compound & system & theory & remark & result \\
\hline
a-In–Ga–Zn–O with cation ratio In:Ga:Zn = 3:1:1 & In atom (bonded to 6 O; to 5 O without the defect; 3.71 Å from the defect) at an O vacancy holding one H (charge -1; as H on metal; the missing O was bonded to 2 In and 2 Zn; nearest metals Zn at 1.7 Å, In at 1.9 Å, Zn at 2.2 Å, In at 2.4 Å and Zn at 3.3 Å) & r2SCAN & such values missed their lab check, which had only other elements; a learned potential made the glass; it may ionize in a larger cell; metals trap two of the electrons, and in HSE06 such forms are almost never as stable as charge +1 & indium-115 quadrupolar coupling C_Q 314 MHz; asymmetry η$_Q$ of the quadrupole coupling tensor 0.51 \\
a-In–Ga–Zn–O with cation ratio In:Ga:Zn = 10:1:1 & In atom (bonded to 5 O; 3.47 Å from the defect) at interstitial H (charge -1; as H on metal; nearest metals In at 1.7 Å, In at 2.0 Å, In at 3.1 Å, In at 3.5 Å and Ga at 3.7 Å) & LAK on r2SCAN geometries & such values missed their lab check, which had only other elements; a learned potential made the glass; usually not the lowest form at this charge & indium-115 quadrupolar coupling C_Q 296 MHz \\
amorphous indium zinc oxide with an atomic In:Zn ratio of 1:2 & In atom (bonded to 5 O; 3.42 Å from the defect) at an O vacancy holding one H (charge +1; as H on metal; the missing O was bonded to 1 In and 3 Zn; nearest metals Zn at 1.9 Å, Zn at 1.9 Å, In at 2.4 Å, Zn at 2.8 Å and In at 3.0 Å) & LAK on r2SCAN geometries & such values missed their lab check, which had only other elements; a learned potential made the glass; includes a lasting rearrangement of the glass & indium-115 quadrupolar coupling C_Q -279 MHz \\
amorphous indium zinc oxide with an atomic In:Zn ratio of 2:1 & In atom (with a share of the trapped electrons; neighbours O at 2.20, 2.26, 2.30 and 2.53 Å; nearest metal Zn at 2.80 Å; 2.45 Å from the defect) at interstitial H (charge -1; as a hydroxyl; nearest metals In at 2.4 Å, In at 2.7 Å, In at 2.7 Å, In at 2.8 Å and Zn at 2.8 Å) & LAK on r2SCAN geometries & such values missed their lab check, which had only other elements; a learned potential made the glass; the structure isn't a minimum in HSE06; it may ionize in a larger cell; metals trap two of the electrons, and in HSE06 such forms are almost never as stable as charge +1 & indium-115 quadrupolar coupling C_Q -335 MHz; asymmetry η$_Q$ of the quadrupole coupling tensor 0.56 \\
amorphous indium zinc oxide with an atomic In:Zn ratio of 5:1 & In atom (bonded to 5 O; 2.70 Å from the defect) at an O vacancy (charge +2; the missing O was bonded to 4 In; nearest metals In at 2.3 Å, In at 2.7 Å, In at 2.7 Å, In at 2.9 Å and In at 3.5 Å) & HSE06 on r2SCAN geometries & such values missed their lab check, which had only other elements; a learned potential made the glass; includes a lasting rearrangement of the glass & indium-115 quadrupolar coupling C_Q 438 MHz \\
amorphous indium gallium oxide with an atomic In:Ga ratio of 1:1 & In atom (bonded to 5 O at 2.04 to 2.42 Å), quenched structure 5, no defects & r2SCAN with semicore states & such values missed their lab check, which had only other elements; a learned potential made the glass & indium-115 quadrupolar coupling C_Q -378 MHz \\
amorphous In-Ga-Zn oxide (In:Ga:Zn = 2:1:3) & In atom (bonded to 5 O at 2.07 to 2.24 Å), defect-free, quenched sample 4 & LAK on r2SCAN geometries & such values missed their lab check, which had only other elements; a learned potential made the glass & indium-115 quadrupolar coupling C_Q 241 MHz \\
non-crystalline In$_2$O$_3$ & In atom (bonded to 5 O; to 6 O without the defect; 2.81 Å from the defect) at an O vacancy (charge 0; the missing O was bonded to 4 In; nearest metals In at 2.0 Å, In at 2.1 Å, In at 2.3 Å, In at 2.8 Å and In at 3.4 Å) & HSE06 on r2SCAN geometries & such values missed their lab check, which had only other elements; a learned potential made the glass; the structure isn't a minimum in HSE06; it may ionize in a larger cell; the sign means little, as η is near 1 & indium-115 quadrupolar coupling C_Q 55 MHz \\
amorphous In-Ga-Zn oxide (In:Ga:Zn = 4:1:1) & In atom (with a share of the trapped electrons; neighbours O at 2.15, 2.16, 2.21, 2.21 and 2.32 Å; nearest metal In at 2.96 Å; 2.12 Å from the defect) at an O vacancy (charge 0; the missing O was bonded to 4 In; nearest metals In at 1.8 Å, In at 2.1 Å, In at 2.2 Å, In at 2.8 Å and In at 3.5 Å) & LAK on r2SCAN geometries & such values missed their lab check, which had only other elements; a learned potential made the glass; includes a lasting rearrangement of the glass & indium-115 quadrupolar coupling C_Q -198 MHz; asymmetry η$_Q$ of the quadrupole coupling tensor 0.34 \\
a-In–Ga–Zn–O with cation ratio In:Ga:Zn = 3:2:1 & In atom (bonded to 5 O at 2.08 to 2.23 Å), quenched structure 5, no defects & r2SCAN with semicore states & such values missed their lab check, which had only other elements; a learned potential made the glass; the sign means little, as η is near 1 & indium-115 quadrupolar coupling C_Q 241 MHz \\
amorphous indium gallium oxide with an atomic In:Ga ratio of 2:1 & In atom (bonded to 6 O; 3.94 Å from the defect) at an O vacancy holding one H (charge -1; as H on metal; the missing O was bonded to 4 In; nearest metals In at 2.0 Å, In at 2.2 Å, In at 2.4 Å, In at 2.6 Å and Ga at 3.4 Å) & LAK on r2SCAN geometries & such values missed their lab check, which had only other elements; a learned potential made the glass; it may ionize in a larger cell; metals trap two of the electrons, and in HSE06 such forms are almost never as stable as charge +1; includes a lasting rearrangement of the glass & indium-115 quadrupolar coupling C_Q -206 MHz \\
a-In–Ga–Zn–O with cation ratio In:Ga:Zn = 1:3:2 & In atom (bonded to 5 O; 3.25 Å from the defect) at an O vacancy (charge +2; the missing O was bonded to 2 Ga and 1 Zn; nearest metals Ga at 2.0 Å, Zn at 2.2 Å, Ga at 2.2 Å, Ga at 2.9 Å and Ga at 2.9 Å) & LAK on r2SCAN geometries & such values missed their lab check, which had only other elements; a learned potential made the glass & indium-115 quadrupolar coupling C_Q -357 MHz \\